Computed values

thermal ALD of Ni on Ni(111) from Ni(tmeda)Cl₂, then N₂H₄, doses: 10 Pa for 2 s then 100 Pa for 10 s, with 5 s purges, tmeda: tetramethylethylenediamine by a mean-field microkinetic model on r²SCAN+rVV10//rev-vdW-DF2 (worse than guessing on published processes) (remark: this model missed its lab check; the model has no sink for the precursor's carbon, so any that stays limits growth; the precursor may be bound too weakly, as this method favours another spin; saturation is unsure, as dense layers rebuild the surface; no growth of Ni; that may be false, as this functional puts deposition too far uphill) -> net GPC (Ni, 300 °C) 0.063 atoms/nm²